Calculated properties

Au2ZnO4 [No. 141]; r²SCAN+U+rVV10; calculated minimum direct energy gap: 1.74 eV